Calculated properties

At the DFT-r2SCAN level, PrYO$_{3}$ (space group Pnma) shows a low-frequency dielectric constant of 28.7.